Calculated properties

[r2SCAN+D3(BJ)] triclinic C14H4S12 (#2), uniaxial strain ∥ [010]: +3%, transverse dimensions constant (remark: doubtful: the cells may differ in a second way, such as a distortion that only some of them made, so their differences needn't come from the stated change): CBM effective mass = 2.66 m₀
[mTASK] monoclinic C3H6S (#14), at a pressure of 1.5 GPa: CBM effective mass = 6.83 m₀
[OFR2] GeSb4STe6 (P-3m1) (remark: doubtful: the gap is so narrow that the bands may be inverted): CBM effective mass = 0.12 m₀
[rev-vdW-DF2] rhombohedral Ge6SnSe8 (#148), under +3.6% shear between [1-100] and [0001] (remark: doubtful: the gap is so narrow that the bands may be inverted): CBM effective mass = 0.80 m₀
[PBEsol+SOC] triclinic C14H26PdO6 (#2) (remark: doubtful): CBM effective mass = 5.41 m₀
[PBEsol+D3(BJ)] Sr3Al2O6 (I4/mmm), -2.4% biaxial strain in the (100) plane: CBM effective mass = 0.57 m₀
[rev-vdW-DF2] tetragonal LiYO2 (#129), lattice parameters set to LiBiO2 values: CBM effective mass = 0.61 m₀
[PBEsol] trigonal KNaPH (#156): CBM effective mass = 0.27 m₀
[LMBJ] trigonal CsRbPdSi2 (#156): CBM effective mass = 0.35 m₀
[SCAN+rVV10] monoclinic Ti3Pt2NiSi3 (#9) (remark: doubtful): CBM effective mass = 1.46 m₀
[GAM] trigonal Mg3Cd3S4Se2 (#156), +1.5% equibiaxial strain in (0001): CBM effective mass = 0.20 m₀
[r2SCAN+D3(BJ)] C15H30InN3O3S3 (P-1), at 1.5 GPa (remark: doubtful): CBM effective mass = 5.10 m₀
[MN12-SX] CdI2-type HfSe2, under uniaxial strain of +3% in the [0001] direction: CBM effective mass = 0.52 m₀
[BLYP] rhombohedral ScGe3O6H3 (#160), at a pressure of 6 GPa: CBM effective mass = 0.72 m₀
[LDA] trigonal Ca2TeF2 (#164): CBM effective mass = 0.53 m₀
[r2SCAN+D4] delafossite LaCuO2 (#166), +1.6% equibiaxial strain in (10-10): CBM effective mass = 0.78 m₀